We ran DFT-LDA on Al substituting for Si (site 1 of 3) in Ti3Mo2Si3C8 in P3m1 (16.7% Al) and found that its near-Fermi-level density of states (DOS, window half-width ≈ 0.4 eV) is 0.353 states/eV per atom.
When Cd₂PbSeTe₂ (010) in No. 8 (slab thickness = 6.8 Å) is calculated with DFT-LDA, the electron affinity (EA) is 4.05 eV.